Relaxed structures from a DFT study of the reaction Hf(NMe2)4 → Hf(NMe2)3* + NMe2* (dissociative adsorption) on bare Ta(110)

They can include metastable forms and reference structures, such as a clean host or a free molecule. Learned potentials proposed many of the starting structures, and made any amorphous part.

A slab (C8H24HfN4Ta64), relaxed in r2SCAN+rVV10 with the first 32 atoms held:
101
Lattice="11.4097 0 0 -3.8032 10.7572 0 0 0 27.5" pbc="T T F"
Ta 0.951 1.345 6
Ta 3.803 1.345 6
Ta 6.656 1.345 6
Ta 9.508 1.345 6
Ta 0 4.034 6
Ta 2.852 4.034 6
Ta 5.705 4.034 6
Ta 8.557 4.034 6
Ta -0.951 6.723 6
Ta 1.902 6.723 6
Ta 4.754 6.723 6
Ta 7.606 6.723 6
Ta -1.902 9.412 6
Ta 0.951 9.412 6
Ta 3.803 9.412 6
Ta 6.656 9.412 6
Ta 0 0 8.329
Ta 2.852 0 8.329
Ta 5.705 0 8.329
Ta 8.557 0 8.329
Ta -0.951 2.689 8.329
Ta 1.902 2.689 8.329
Ta 4.754 2.689 8.329
Ta 7.606 2.689 8.329
Ta -1.902 5.379 8.329
Ta 0.951 5.379 8.329
Ta 3.803 5.379 8.329
Ta 6.656 5.379 8.329
Ta -2.852 8.068 8.329
Ta 0 8.068 8.329
Ta 2.852 8.068 8.329
Ta 5.705 8.068 8.329
Ta 0.954 1.332 10.634
Ta 3.806 1.345 10.647
Ta 9.51 1.344 10.619
Ta 6.661 1.351 10.62
Ta 2.839 4.04 10.636
Ta 5.69 4.044 10.638
Ta 8.553 4.027 10.62
Ta 4.744 6.734 10.636
Ta 7.607 6.72 10.647
Ta 6.669 9.414 10.634
Ta 0.004 4.043 10.669
Ta -0.939 6.714 10.664
Ta 1.89 6.731 10.708
Ta -1.891 9.405 10.699
Ta 0.963 9.405 10.664
Ta 3.795 9.406 10.669
Ta 8.567 0.021 12.843
Ta 1.918 2.663 12.849
Ta 10.442 2.673 12.844
Ta -1.878 5.346 12.831
Ta 3.796 5.384 12.826
Ta 5.735 8.061 12.849
Ta 1.94 10.746 12.83
Ta 11.396 0.01 12.895
Ta 2.82 0.119 12.927
Ta 4.788 2.672 12.884
Ta 7.605 2.691 12.883
Ta 6.683 5.352 12.884
Ta 8.434 8.06 12.925
Ta 0.022 8.051 13.015
Ta 0.978 5.385 13.196
Ta 2.855 8.04 13.196
N -0.572 8.473 15.232
H -2.693 8.612 15.241
H -1.423 10.42 15.243
H -2.048 6.941 15.29
H 0.369 10.381 15.269
N 0.9 5.103 15.452
N 3.094 8.208 15.452
H -1.23 5.153 15.589
C -1.88 7.96 15.647
C -0.529 9.879 15.64
H 2.326 10.196 15.592
H 1.853 3.212 15.659
Hf 1.164 7.244 15.69
H 5.196 7.95 15.659
H -0.516 3.563 15.816
H 2.945 4.591 15.774
H 4.265 6.456 15.773
H 4.065 10.062 15.814
C 1.946 4.242 16.039
C -0.376 4.632 16.026
C 4.257 7.514 16.039
C 3.107 9.568 16.027
H -2.024 7.965 16.735
H -0.567 10.019 16.728
H 1.844 4.198 17.132
H -0.393 4.787 17.115
H 4.264 7.623 17.131
H 2.959 9.531 17.116
H 2.608 6.224 17.737
N 0.877 7.45 17.734
H -0.791 8.636 18.215
C 1.916 6.714 18.433
C 0.004 8.072 18.7
H 1.501 5.921 19.074
H 2.527 7.371 19.072
H -0.47 7.326 19.357
H 0.554 8.767 19.354

A slab (C8H24HfN4Ta64), relaxed in r2SCAN+rVV10 with the first 32 atoms held:
101
Lattice="11.4097 0 0 -3.8032 10.7572 0 0 0 27.5" pbc="T T F"
Ta 0.951 1.345 6
Ta 3.803 1.345 6
Ta 6.656 1.345 6
Ta 9.508 1.345 6
Ta 0 4.034 6
Ta 2.852 4.034 6
Ta 5.705 4.034 6
Ta 8.557 4.034 6
Ta -0.951 6.723 6
Ta 1.902 6.723 6
Ta 4.754 6.723 6
Ta 7.606 6.723 6
Ta -1.902 9.412 6
Ta 0.951 9.412 6
Ta 3.803 9.412 6
Ta 6.656 9.412 6
Ta 0 0 8.329
Ta 2.852 0 8.329
Ta 5.705 0 8.329
Ta 8.557 0 8.329
Ta -0.951 2.689 8.329
Ta 1.902 2.689 8.329
Ta 4.754 2.689 8.329
Ta 7.606 2.689 8.329
Ta -1.902 5.379 8.329
Ta 0.951 5.379 8.329
Ta 3.803 5.379 8.329
Ta 6.656 5.379 8.329
Ta -2.852 8.068 8.329
Ta 0 8.068 8.329
Ta 2.852 8.068 8.329
Ta 5.705 8.068 8.329
Ta 0.964 1.335 10.638
Ta 3.818 1.339 10.637
Ta 9.51 1.35 10.623
Ta -0.005 4.029 10.62
Ta 2.849 4.034 10.646
Ta 5.703 4.046 10.635
Ta 8.558 4.035 10.619
Ta 7.595 6.721 10.632
Ta -1.893 9.4 10.636
Ta 6.653 9.416 10.647
Ta 6.651 1.335 10.67
Ta -0.939 6.73 10.671
Ta 1.895 6.735 10.668
Ta 4.743 6.73 10.692
Ta 0.962 9.406 10.704
Ta 3.789 9.42 10.664
Ta 8.544 0.015 12.839
Ta 7.63 2.706 12.84
Ta 0.911 5.403 12.825
Ta 9.494 5.362 12.842
Ta -0.955 10.755 12.822
Ta 11.379 0.027 12.888
Ta -0.947 2.689 12.881
Ta 1.868 2.711 12.881
Ta 4.739 2.714 12.851
Ta 3.843 5.265 12.927
Ta 6.671 5.365 12.899
Ta 5.817 8.07 12.903
Ta 8.522 8.073 12.851
Ta 2.851 8.091 13.035
Ta -0.005 8.112 13.204
Ta 1.879 10.736 13.178
H 4.266 5.721 15.103
H 2.462 5.719 15.271
N 3.383 7.645 15.295
N 5.76 0.298 15.447
H 5.508 7.631 15.421
N -0.255 7.972 15.434
H 4.836 2.216 15.464
H 7.893 0.271 15.562
H 0.436 5.962 15.606
C 3.382 6.215 15.592
H 4.766 9.225 15.648
H 3.721 0.869 15.735
Hf 1.673 8.914 15.705
H 7.165 1.854 15.778
H -1.297 6.166 15.823
H -2.3 8.389 15.85
H -1.271 9.812 15.768
C 4.728 1.227 15.945
C 4.637 8.166 15.859
C 7.037 0.786 16.004
C -0.322 6.626 16.03
C -1.3 8.773 16.102
H 3.542 5.996 16.655
H 4.684 8.008 16.946
H 4.842 1.4 17.023
H 7.069 0.652 17.096
H -0.182 6.677 17.119
H -1.173 8.73 17.193
N 1.692 8.791 17.788
H 2.27 6.763 17.881
H 0.874 10.692 18.198
C 2.054 7.605 18.538
C 1.257 9.814 18.717
H 1.238 7.291 19.207
H 2.938 7.773 19.172
H 0.45 9.443 19.368
H 2.074 10.144 19.377

A slab (C8H24HfN4Ta64), relaxed in r2SCAN+rVV10 with the first 32 atoms held:
101
Lattice="11.4097 0 0 -3.8032 10.7572 0 0 0 27.5" pbc="T T F"
Ta 0.951 1.345 6
Ta 3.803 1.345 6
Ta 6.656 1.345 6
Ta 9.508 1.345 6
Ta 0 4.034 6
Ta 2.852 4.034 6
Ta 5.705 4.034 6
Ta 8.557 4.034 6
Ta -0.951 6.723 6
Ta 1.902 6.723 6
Ta 4.754 6.723 6
Ta 7.606 6.723 6
Ta -1.902 9.412 6
Ta 0.951 9.412 6
Ta 3.803 9.412 6
Ta 6.656 9.412 6
Ta 0 0 8.329
Ta 2.852 0 8.329
Ta 5.705 0 8.329
Ta 8.557 0 8.329
Ta -0.951 2.689 8.329
Ta 1.902 2.689 8.329
Ta 4.754 2.689 8.329
Ta 7.606 2.689 8.329
Ta -1.902 5.379 8.329
Ta 0.951 5.379 8.329
Ta 3.803 5.379 8.329
Ta 6.656 5.379 8.329
Ta -2.852 8.068 8.329
Ta 0 8.068 8.329
Ta 2.852 8.068 8.329
Ta 5.705 8.068 8.329
Ta 0.953 1.334 10.635
Ta 3.806 1.343 10.646
Ta 6.66 1.349 10.619
Ta 9.508 1.344 10.619
Ta 2.838 4.04 10.638
Ta 5.692 4.043 10.64
Ta 8.555 4.029 10.622
Ta 4.745 6.734 10.637
Ta 7.61 6.72 10.647
Ta 6.666 9.415 10.632
Ta 0.004 4.045 10.672
Ta -0.935 6.717 10.665
Ta 1.893 6.731 10.701
Ta -1.89 9.407 10.693
Ta 0.958 9.4 10.668
Ta 3.791 9.403 10.673
Ta 8.571 0.016 12.84
Ta 10.442 2.667 12.841
Ta -1.883 5.362 12.832
Ta 3.816 5.373 12.825
Ta 1.936 10.737 12.824
Ta 11.393 0.013 12.898
Ta 2.814 0.119 12.932
Ta 1.917 2.666 12.85
Ta 4.785 2.664 12.883
Ta 7.602 2.69 12.877
Ta 6.689 5.353 12.89
Ta 5.739 8.06 12.851
Ta 8.442 8.066 12.906
Ta -0.004 8.058 13.034
Ta 0.987 5.414 13.184
Ta 2.851 8.017 13.196
H -1.453 10.429 15.152
N -0.556 8.504 15.277
H 0.347 10.435 15.29
H -1.236 5.01 15.449
N 0.896 5.106 15.43
H -2.684 8.457 15.4
N 3.098 8.196 15.451
H -1.891 6.885 15.637
C -0.564 9.925 15.617
H 4.198 9.999 15.645
H 2.451 10.228 15.59
H 1.894 3.245 15.681
H -0.424 3.474 15.72
H 2.958 4.647 15.704
Hf 1.161 7.247 15.704
H 4.137 6.366 15.786
H 5.155 7.798 15.825
C -1.796 7.95 15.84
C -0.372 4.55 15.937
C 1.978 4.29 16.02
C 3.239 9.569 15.968
C 4.165 7.408 16.105
H -0.699 10.106 16.692
H -1.85 8.113 16.926
H -0.475 4.694 17.02
H 1.929 4.291 17.115
H 3.217 9.582 17.066
H 4.064 7.461 17.198
H 1.094 9.287 17.556
N 1.01 7.176 17.776
C 1.005 8.519 18.332
H 0.895 5.203 18.5
C 0.896 6.229 18.86
H 0.073 8.729 18.881
H 1.84 8.678 19.031
H -0.034 6.382 19.43
H 1.728 6.331 19.573

A slab (C8H24HfN4Ta64), relaxed in r2SCAN+rVV10 with the first 32 atoms held:
101
Lattice="11.4097 0 0 -3.8032 10.7572 0 0 0 27.5" pbc="T T F"
Ta 0.951 1.345 6
Ta 3.803 1.345 6
Ta 6.656 1.345 6
Ta 9.508 1.345 6
Ta 0 4.034 6
Ta 2.852 4.034 6
Ta 5.705 4.034 6
Ta 8.557 4.034 6
Ta -0.951 6.723 6
Ta 1.902 6.723 6
Ta 4.754 6.723 6
Ta 7.606 6.723 6
Ta -1.902 9.412 6
Ta 0.951 9.412 6
Ta 3.803 9.412 6
Ta 6.656 9.412 6
Ta 0 0 8.329
Ta 2.852 0 8.329
Ta 5.705 0 8.329
Ta 8.557 0 8.329
Ta -0.951 2.689 8.329
Ta 1.902 2.689 8.329
Ta 4.754 2.689 8.329
Ta 7.606 2.689 8.329
Ta -1.902 5.379 8.329
Ta 0.951 5.379 8.329
Ta 3.803 5.379 8.329
Ta 6.656 5.379 8.329
Ta -2.852 8.068 8.329
Ta 0 8.068 8.329
Ta 2.852 8.068 8.329
Ta 5.705 8.068 8.329
Ta 0.966 1.334 10.637
Ta 3.819 1.339 10.637
Ta 9.512 1.352 10.621
Ta -0.006 4.028 10.621
Ta 2.849 4.036 10.649
Ta 5.702 4.047 10.634
Ta 8.556 4.035 10.619
Ta 7.593 6.722 10.634
Ta -1.89 9.4 10.637
Ta 6.654 9.415 10.649
Ta 6.651 1.333 10.669
Ta -0.943 6.73 10.668
Ta 1.889 6.732 10.664
Ta 4.742 6.731 10.695
Ta 0.964 9.404 10.706
Ta 3.792 9.421 10.664
Ta 8.533 0.029 12.83
Ta 4.737 2.717 12.85
Ta 7.621 2.708 12.841
Ta 0.916 5.391 12.83
Ta 9.496 5.357 12.842
Ta 8.526 8.073 12.85
Ta -0.942 10.75 12.824
Ta 11.383 0.029 12.883
Ta -0.951 2.689 12.884
Ta 1.865 2.705 12.883
Ta 3.837 5.266 12.923
Ta 6.671 5.368 12.899
Ta 5.825 8.072 12.92
Ta 2.832 8.081 13.024
Ta -0.001 8.095 13.193
Ta 1.873 10.748 13.196
H 5.536 7.562 15.24
H 4.26 5.725 15.25
H 2.472 5.767 15.323
N 3.414 7.674 15.251
H 4.872 9.222 15.332
N -0.255 7.928 15.447
N 5.74 0.28 15.451
H 7.871 0.256 15.578
H 0.514 5.94 15.58
H -2.36 8.173 15.64
H 4.774 2.165 15.659
C 3.378 6.27 15.668
C 4.719 8.195 15.666
Hf 1.672 8.896 15.696
H 3.691 0.778 15.77
H 7.136 1.83 15.841
H -1.224 6.072 15.806
H -1.44 9.673 15.764
C 7.012 0.756 16.03
C 4.687 1.133 16.037
C -0.266 6.566 16.018
C -1.427 8.614 16.026
H 3.449 6.14 16.755
H 4.871 8.161 16.753
H 7.034 0.579 17.116
H 4.787 1.175 17.13
H -0.116 6.6 17.107
H -1.441 8.501 17.119
N 1.929 8.709 17.746
H 0.183 9.915 17.748
H 3.614 7.55 18.23
C 0.877 9.427 18.443
C 2.809 8.1 18.713
H 0.272 8.759 19.077
H 1.281 10.22 19.092
H 2.269 7.394 19.364
H 3.269 8.853 19.372

A slab (C8H24HfN4Ta64), relaxed in r2SCAN+rVV10 with the first 32 atoms held:
101
Lattice="11.4097 0 0 -3.8032 10.7572 0 0 0 27.5" pbc="T T F"
Ta 0.951 1.345 6
Ta 3.803 1.345 6
Ta 6.656 1.345 6
Ta 9.508 1.345 6
Ta 0 4.034 6
Ta 2.852 4.034 6
Ta 5.705 4.034 6
Ta 8.557 4.034 6
Ta -0.951 6.723 6
Ta 1.902 6.723 6
Ta 4.754 6.723 6
Ta 7.606 6.723 6
Ta -1.902 9.412 6
Ta 0.951 9.412 6
Ta 3.803 9.412 6
Ta 6.656 9.412 6
Ta 0 0 8.329
Ta 2.852 0 8.329
Ta 5.705 0 8.329
Ta 8.557 0 8.329
Ta -0.951 2.689 8.329
Ta 1.902 2.689 8.329
Ta 4.754 2.689 8.329
Ta 7.606 2.689 8.329
Ta -1.902 5.379 8.329
Ta 0.951 5.379 8.329
Ta 3.803 5.379 8.329
Ta 6.656 5.379 8.329
Ta -2.852 8.068 8.329
Ta 0 8.068 8.329
Ta 2.852 8.068 8.329
Ta 5.705 8.068 8.329
Ta 0.949 1.335 10.633
Ta 6.656 1.354 10.624
Ta 0.01 4.026 10.635
Ta 2.851 4.014 10.63
Ta 8.563 4.044 10.646
Ta -0.954 6.722 10.615
Ta 4.783 6.748 10.622
Ta -1.905 9.415 10.626
Ta 6.65 9.409 10.642
Ta 3.82 1.348 10.674
Ta 9.498 1.345 10.651
Ta 5.707 4.031 10.679
Ta 1.915 6.72 10.687
Ta 7.611 6.716 10.651
Ta 0.94 9.399 10.666
Ta 3.798 9.407 10.676
Ta 2.801 0.005 12.839
Ta 5.703 0.056 12.804
Ta 7.608 2.664 12.842
Ta -1.836 5.413 12.836
Ta 3.903 5.429 12.806
Ta 11.373 0.016 12.894
Ta -0.911 2.688 12.89
Ta 1.888 2.683 12.877
Ta 0.989 5.309 12.879
Ta 5.687 8.058 12.92
Ta 8.544 8.092 12.85
Ta 4.788 10.701 12.898
Ta -0.06 8.037 12.963
Ta 6.739 5.334 13.114
Ta 2.828 8.058 13.067
Ta 4.754 2.733 13.194
N 1.288 8.051 14.717
H 1.285 10.172 14.973
H 0.978 5.95 15.108
N 6.855 5.571 15.368
N 4.484 2.855 15.499
Hf 4.79 4.978 15.489
H 6.415 7.655 15.507
C 1.106 6.91 15.633
C 1.24 9.246 15.57
H 2.594 1.866 15.67
H 8.129 7.242 15.678
H 6.324 1.839 15.799
H 2.505 3.62 15.769
H 7.588 3.612 15.75
C 7.108 6.911 15.92
H 8.775 4.89 15.973
C 3.118 2.752 16.059
C 7.716 4.632 16.113
H 0.292 9.3 16.126
H 0.196 7.046 16.233
C 5.358 1.966 16.288
H 1.97 6.772 16.291
H 2.074 9.273 16.282
H 4.897 0.981 16.387
H 4.188 8.095 16.406
H 6.983 6.91 17.012
N 4.247 6.12 17.104
H 3.14 2.685 17.154
H 7.495 4.671 17.192
H 5.515 2.357 17.305
C 4.136 7.54 17.347
H 3.185 7.794 17.841
H 4.943 7.901 18.003
H 4.299 4.294 18.163
C 4.103 5.363 18.332
H 3.091 5.44 18.757
H 4.814 5.696 19.103

A slab (C8H24HfN4Ta64), relaxed in r2SCAN+rVV10 with the first 32 atoms held:
101
Lattice="11.4097 0 0 -3.8032 10.7572 0 0 0 27.5" pbc="T T F"
Ta 0.951 1.345 6
Ta 3.803 1.345 6
Ta 6.656 1.345 6
Ta 9.508 1.345 6
Ta 0 4.034 6
Ta 2.852 4.034 6
Ta 5.705 4.034 6
Ta 8.557 4.034 6
Ta -0.951 6.723 6
Ta 1.902 6.723 6
Ta 4.754 6.723 6
Ta 7.606 6.723 6
Ta -1.902 9.412 6
Ta 0.951 9.412 6
Ta 3.803 9.412 6
Ta 6.656 9.412 6
Ta 0 0 8.329
Ta 2.852 0 8.329
Ta 5.705 0 8.329
Ta 8.557 0 8.329
Ta -0.951 2.689 8.329
Ta 1.902 2.689 8.329
Ta 4.754 2.689 8.329
Ta 7.606 2.689 8.329
Ta -1.902 5.379 8.329
Ta 0.951 5.379 8.329
Ta 3.803 5.379 8.329
Ta 6.656 5.379 8.329
Ta -2.852 8.068 8.329
Ta 0 8.068 8.329
Ta 2.852 8.068 8.329
Ta 5.705 8.068 8.329
Ta 0.944 1.343 10.633
Ta 3.8 1.349 10.631
Ta 6.655 1.335 10.644
Ta -0.004 4.039 10.641
Ta 2.857 4.041 10.638
Ta 5.713 4.031 10.643
Ta 8.557 4.043 10.625
Ta 1.903 6.711 10.612
Ta 0.954 9.41 10.631
Ta 3.823 9.426 10.645
Ta 6.644 9.391 10.649
Ta 9.505 1.329 10.673
Ta -0.954 6.745 10.678
Ta 4.763 6.724 10.652
Ta 7.604 6.727 10.668
Ta -1.923 9.416 10.686
Ta 7.598 2.712 12.841
Ta 2.89 8.048 12.812
Ta 7.497 10.719 12.805
Ta 2.794 0.096 12.867
Ta 1.885 2.707 12.876
Ta 4.71 2.693 12.876
Ta 10.436 2.693 12.872
Ta -1.853 5.325 12.863
Ta 1.014 5.385 12.872
Ta 3.839 5.385 12.889
Ta 6.685 5.36 12.883
Ta 1.882 10.705 12.859
Ta 0.031 8.117 13.01
Ta -2.785 8.048 13.064
Ta 8.466 0.03 13.203
Ta 5.719 8.002 13.183
N -1.376 8.063 14.777
H -1.543 5.946 15.143
H -1.364 10.181 15.153
N 5.688 7.813 15.427
Hf 3.729 8.759 15.449
N 8.159 0.078 15.472
H 4.705 5.928 15.627
C -1.228 6.877 15.64
H 6.581 1.512 15.687
H 6.476 5.857 15.721
C -1.221 9.222 15.674
H 7.016 9.44 15.719
H 2.226 10.619 15.702
H 10.195 0.589 15.767
C 6.867 0.513 16.041
C 5.588 6.452 15.995
H -0.191 6.74 15.964
H 7.682 7.849 16.094
H -0.225 9.231 16.136
C 9.221 0.774 16.217
H 9.054 1.856 16.179
C 6.783 8.472 16.157
H 1.944 6.093 16.359
H -1.859 6.967 16.536
H -1.974 9.204 16.475
H 6.89 0.507 17.14
H 5.529 6.498 17.092
N 2.902 7.812 17.054
H 6.539 8.602 17.223
H 9.241 0.456 17.27
C 2.206 6.572 17.303
H 2.835 5.873 17.876
H 1.286 6.73 17.886
H 3.955 9.333 18.076
C 3.318 8.457 18.284
H 3.911 7.782 18.919
H 2.467 8.819 18.881

A slab (C8H24HfN4Ta64), relaxed in r2SCAN+rVV10 with the first 32 atoms held:
101
Lattice="11.4097 0 0 -3.8032 10.7572 0 0 0 27.5" pbc="T T F"
Ta 0.951 1.345 6
Ta 3.803 1.345 6
Ta 6.656 1.345 6
Ta 9.508 1.345 6
Ta 0 4.034 6
Ta 2.852 4.034 6
Ta 5.705 4.034 6
Ta 8.557 4.034 6
Ta -0.951 6.723 6
Ta 1.902 6.723 6
Ta 4.754 6.723 6
Ta 7.606 6.723 6
Ta -1.902 9.412 6
Ta 0.951 9.412 6
Ta 3.803 9.412 6
Ta 6.656 9.412 6
Ta 0 0 8.329
Ta 2.852 0 8.329
Ta 5.705 0 8.329
Ta 8.557 0 8.329
Ta -0.951 2.689 8.329
Ta 1.902 2.689 8.329
Ta 4.754 2.689 8.329
Ta 7.606 2.689 8.329
Ta -1.902 5.379 8.329
Ta 0.951 5.379 8.329
Ta 3.803 5.379 8.329
Ta 6.656 5.379 8.329
Ta -2.852 8.068 8.329
Ta 0 8.068 8.329
Ta 2.852 8.068 8.329
Ta 5.705 8.068 8.329
Ta 0.952 1.345 10.63
Ta 6.656 1.336 10.638
Ta 3.806 1.35 10.621
Ta 0.002 4.034 10.638
Ta 2.857 4.041 10.638
Ta 5.705 4.027 10.641
Ta 8.554 4.041 10.623
Ta 1.906 6.72 10.619
Ta 4.762 6.725 10.649
Ta 7.607 6.715 10.647
Ta 0.955 9.412 10.641
Ta 3.82 9.421 10.649
Ta 9.506 1.332 10.668
Ta -0.951 6.734 10.652
Ta -1.916 9.413 10.727
Ta 6.643 9.387 10.658
Ta 7.592 2.697 12.844
Ta 2.868 8.071 12.836
Ta 7.51 10.745 12.77
Ta 1.883 2.703 12.875
Ta 4.701 2.69 12.882
Ta 10.432 2.69 12.87
Ta -1.848 5.325 12.853
Ta 6.681 5.35 12.872
Ta 0.991 5.393 12.881
Ta 3.834 5.403 12.884
Ta 1.913 10.72 12.873
Ta 2.877 0.128 12.958
Ta 8.586 7.946 13.034
Ta 0 8.074 12.982
Ta 8.511 0.048 13.198
Ta 5.697 7.965 13.176
H -2.24 10.355 14.632
N -1.437 8.357 14.719
C -1.508 9.723 15.225
H -0.528 10.253 15.246
N 8.374 0.148 15.44
H -1.33 6.404 15.531
N 5.577 7.789 15.487
Hf 3.753 8.897 15.494
H 5.413 5.658 15.642
H 6.669 10.684 15.641
H 6.349 0.779 15.702
H 7.399 8.829 15.7
H 7.54 2.079 15.772
C -1.137 7.435 15.835
H 3.899 6.493 15.86
C 9.645 0.447 16.122
C 7.356 1.03 16.051
H 9.855 1.522 16.063
C 4.981 6.569 16.081
H 7.47 7.112 16.102
H -0.088 7.501 16.145
C 6.854 8.015 16.174
H -1.913 9.789 16.243
H -1.769 7.669 16.702
H 0.848 9.714 16.665
H 7.385 0.944 17.146
H 9.603 0.156 17.183
H 5.123 6.55 17.168
H 6.709 8.256 17.238
N 2.706 8.971 17.252
C 1.389 9.461 17.577
H 0.794 8.715 18.125
H 4.516 8.433 18.194
H 1.44 10.365 18.204
C 3.477 8.685 18.444
H 3.068 7.839 19.016
H 3.515 9.555 19.118

A slab (C8H24HfN4Ta64), relaxed in r2SCAN+rVV10 with the first 32 atoms held:
101
Lattice="11.4097 0 0 -3.8032 10.7572 0 0 0 27.5" pbc="T T F"
Ta 0.951 1.345 6
Ta 3.803 1.345 6
Ta 6.656 1.345 6
Ta 9.508 1.345 6
Ta 0 4.034 6
Ta 2.852 4.034 6
Ta 5.705 4.034 6
Ta 8.557 4.034 6
Ta -0.951 6.723 6
Ta 1.902 6.723 6
Ta 4.754 6.723 6
Ta 7.606 6.723 6
Ta -1.902 9.412 6
Ta 0.951 9.412 6
Ta 3.803 9.412 6
Ta 6.656 9.412 6
Ta 0 0 8.329
Ta 2.852 0 8.329
Ta 5.705 0 8.329
Ta 8.557 0 8.329
Ta -0.951 2.689 8.329
Ta 1.902 2.689 8.329
Ta 4.754 2.689 8.329
Ta 7.606 2.689 8.329
Ta -1.902 5.379 8.329
Ta 0.951 5.379 8.329
Ta 3.803 5.379 8.329
Ta 6.656 5.379 8.329
Ta -2.852 8.068 8.329
Ta 0 8.068 8.329
Ta 2.852 8.068 8.329
Ta 5.705 8.068 8.329
Ta 3.817 1.34 10.626
Ta 6.68 1.35 10.624
Ta 0.959 1.353 10.639
Ta -0.005 4.048 10.63
Ta 2.848 4.037 10.637
Ta 8.556 4.026 10.612
Ta 1.914 6.734 10.642
Ta 4.747 6.719 10.645
Ta 7.589 6.724 10.639
Ta 0.942 9.38 10.625
Ta 6.655 9.415 10.643
Ta 9.507 1.332 10.653
Ta 5.709 4.03 10.658
Ta -0.945 6.744 10.7
Ta -1.907 9.413 10.69
Ta 3.807 9.41 10.69
Ta 11.405 0.004 12.841
Ta 10.455 2.688 12.837
Ta 1.003 5.424 12.819
Ta 5.686 8.093 12.844
Ta 1.929 10.661 12.81
Ta 2.841 0.105 12.873
Ta 4.728 2.644 12.904
Ta 1.906 2.708 12.899
Ta 7.598 2.713 12.87
Ta 3.85 5.299 12.871
Ta 9.509 5.299 12.879
Ta 6.676 5.399 12.886
Ta 8.535 8.018 12.977
Ta 0.008 8.134 13.086
Ta 8.548 0.04 13.163
Ta 2.87 8.01 13.182
N -1.488 7.973 14.75
H -1.236 5.845 15.006
H -1.663 10.057 15.216
N 8.482 0.336 15.446
H 7.465 2.21 15.54
N 2.876 7.961 15.491
Hf 2.76 10.112 15.476
C -1.579 6.743 15.558
H 4.971 7.651 15.689
C -1.691 9.077 15.708
H 9.226 2.305 15.768
H 0.782 7.928 15.759
H 5.996 9.466 15.82
H 1.562 6.342 15.905
H 8.812 6.573 15.921
H 10.526 0.306 16.002
C 8.332 1.703 15.983
H 3.987 6.226 15.999
H 3.849 1.342 16.126
C 4.034 7.315 16.134
C 1.67 7.412 16.132
H -2.671 8.994 16.2
C 5.807 10.479 16.172
H -0.907 6.787 16.428
H -0.912 9.072 16.485
N 5.36 0.139 16.912
C 4.239 1.03 17.097
H 8.18 1.68 17.073
H 1.711 7.533 17.226
H 4.05 7.522 17.216
H 5.614 10.463 17.256
H 3.426 0.547 17.66
H 4.531 1.931 17.657
H 2.984 9.777 18.003
C 2.105 10.432 18.172
H 6.257 0.5 18.81
H 1.386 9.833 18.753
